* HNMe2 adsorbed on chlorinated rutile TiO2(110), with 2.6 terminal Cl and 2.6 bridging Cl per nm², coverage 0.87 per nm², intact: rev-vdW-DF2//r²SCAN+rVV10 (remark: not checked against measurements; depends on the slab's thickness) Ead (negative values indicate attraction to the surface) -1.41 eV
* hexafluoroacetylacetone (enol) adsorbed on α-quartz SiO2(0001) with 9.7 geminal silanols per nm², coverage 0.70 per nm², intact: rev-vdW-DF2//r²SCAN+rVV10 (remark: the same calculation in r2SCAN+rVV10 missed its lab check) Ead (negative values indicate attraction to the surface) -0.50 eV
* HBr adsorbed on Si(100)-(2×1), with one OH and one H on each dimer, and every OH on the same side of the row, coverage 0.85 per nm², intact: RPA+rSE@PBEsol//r²SCAN+rVV10 (remark: not checked against measurements; at best metastable, as a reacted form is lower in r2SCAN+rVV10) Ead (negative values indicate attraction to the surface) -0.40 eV
* ZrCp(NMe2)3 adsorbed on Ru(0001), with a quarter layer of O in hcp hollows (2×2), coverage 0.99 per nm², intact: vdW-DF2 (remark: not checked against measurements) Ead (negative values indicate attraction to the surface) -1.13 eV
* HF(ads) on NbSi2(10-12) with Si termination: rev-vdW-DF2 (remark: this method missed its lab check) adsorption energy, with more negative values meaning stronger binding -0.21 eV
* iPrOH adsorbed on bare Rh(111), coverage 1.01 per nm², intact: r²SCAN+rVV10 (remark: this method missed its lab check) Ead (negative values indicate attraction to the surface) -1.02 eV
* H2S/m-HfO2(-111) adsorption system, fluorinated surface with 18.3 fluorine atoms/nm², coverage 0.76 per nm², intact: rev-vdW-DF2//r²SCAN+rVV10 (remark: not checked against measurements; the surface is metastable, as it has a lower form; a bond of the surface opens) Ead (negative values indicate attraction to the surface) -0.52 eV
* Hf(MeCp)2Me(OMe) adsorbed on β-Si3N4(0001) with 6.0 NH2 and 6.0 NH per nm², coverage 0.67 per nm², intact: rev-vdW-DF2//r²SCAN+rVV10 (remark: not checked against measurements) Ead (negative values indicate attraction to the surface) -0.67 eV
* AlEt3 adsorbed on amorphous InGaZnO4 with 6.9 OH per nm², coverage 0.86 per nm², intact: HSE06-D3//r²SCAN+rVV10 (remark: not checked against measurements; one small patch, and a learned potential made the glass; counts from the monomer, though the vapour can be largely dimers; the surface is metastable, as it has a lower form; at best metastable, as a reacted form is lower in r2SCAN+rVV10) Ead (negative values indicate attraction to the surface) -2.09 eV
* adsorbed HfCl4 on hydroxylated hexagonal-phase La2O3(0001) with a hydroxyl density of 10.0 OH nm⁻², coverage 0.83 per nm², intact: RPBE-D3//r²SCAN+rVV10 (remark: not checked against measurements; one of several forms of this termination; the surface is metastable, as it has a lower form; a bond of the surface opens) Ead (negative values indicate attraction to the surface) -3.19 eV
* RuCp2 adsorbed on amorphous Si2N2O with 1.7 NH2, 3.4 OH and 3.4 NH per nm², coverage 0.85 per nm², intact: rev-vdW-DF2//r²SCAN+rVV10 (remark: not checked against measurements; one small patch, and a learned potential made the glass; the surface is metastable, as it has a lower form) Ead (negative values indicate attraction to the surface) -0.66 eV
* Mo(321) with adsorbed Si2H6: RPBE//rev-vdW-DF2 (remark: the same calculation in rev-vdW-DF2 missed its lab check; some starts fell apart, so it may be short-lived) adsorption energy, with more negative values meaning stronger binding -1.87 eV, E_f (vs. SiH4(g), H2(g)) -1.75 eV
* SbEt3 adsorbed on hydroxylated α-Al2O3(0001), with 15.3 bridging OH per nm², coverage 0.73 per nm², intact: r²SCAN+rVV10 (remark: not checked against measurements) Ead (negative values indicate attraction to the surface) -0.71 eV
* COS on clean C54-TiSi2(001), coverage 0.64 per nm², intact: r²SCAN+rVV10 (remark: not checked against measurements; partly dissociated, with a bond stretched by over 18%; the thin slab distorts; the surface is metastable, as it has a lower form) Ead (negative values indicate attraction to the surface) -2.56 eV
* trisilylamine adsorbed on Si0.5Ge0.5(100), with OH on each dimer's Si and H on its Ge, on alternate sides of the row, coverage 0.82 per nm², intact: rev-vdW-DF2//r²SCAN+rVV10 (remark: not checked against measurements; one random arrangement of the alloy) Ead (negative values indicate attraction to the surface) -0.57 eV
* ZnMe2 adsorbed on hydroxylated wurtzite ZnO(0001), with 5.6 bridging OH per nm², coverage 0.92 per nm², intact: RPBE-D3//r²SCAN+rVV10 (remark: not checked against measurements; the slab has an unscreened polarization field; at best metastable, as a reacted form is lower in r2SCAN+rVV10; a bond of the surface opens) Ead (negative values indicate attraction to the surface) -0.83 eV
* AlH2(N(CH3)2) adsorbed on Al/Ni-terminated NiAl(110): rev-vdW-DF2 (remark: this method missed its lab check) adsorption energy, with more negative values meaning stronger binding -2.39 eV, E_f (vs. Al(s), CH4(g), NH3(g), H2(g)) -0.02 eV
* MoBr4(ads) on the mixed Mo–Si termination of tetragonal MoSi2(110): RPBE//rev-vdW-DF2 (remark: the same calculation in rev-vdW-DF2 missed its lab check) adsorption energy, with more negative values meaning stronger binding -3.37 eV, formation energy E_f with respect to solid molybdenum and gaseous HBr and H2 -4.41 eV
* PH3 adsorbed on a free monolayer of WS2, coverage 0.72 per nm², intact: ωB97M-V//r²SCAN+rVV10 (remark: not checked against measurements) Ead (negative values indicate attraction to the surface) -0.22 eV
* Ni(111) with adsorbed (CH3)3CNH2: optB88-vdW//rev-vdW-DF2 (remark: the same calculation in rev-vdW-DF2 missed its lab check) adsorption energy, with more negative values meaning stronger binding -1.33 eV, formation energy E_f with respect to gaseous CH4, NH3 and H2 1.27 eV
* adsorbed CO on bare Ir(111), coverage 0.98 per nm², intact: rev-vdW-DF2 (remark: the same calculation in r2SCAN+rVV10 missed its lab check) Ead (negative values indicate attraction to the surface) -2.08 eV
* TaCl5 on the bare MgO(100) surface, coverage 0.71 per nm², intact: ωB97M-V//r²SCAN+rVV10 (remark: not checked against measurements; a bond of the surface opens) Ead (negative values indicate attraction to the surface) -2.93 eV
* imidazole adsorbed on bare β-Mo2N(001), coverage 0.69 per nm², intact: vdW-DF2 (remark: the same calculation in r2SCAN+rVV10 missed its lab check; the surface is metastable, as it has a lower form) Ead (negative values indicate attraction to the surface) -1.04 eV
* AlH2(acac) adsorbed on Al-terminated θ-CuAl2(001), acac: acetylacetonate: optB88-vdW//rev-vdW-DF2 (remark: the same calculation in rev-vdW-DF2 missed its lab check; the surface itself rearranges) adsorption energy, with more negative values meaning stronger binding -2.42 eV, E_f (vs. Al(s), CH4(g), H2O(g), H2(g)) 1.47 eV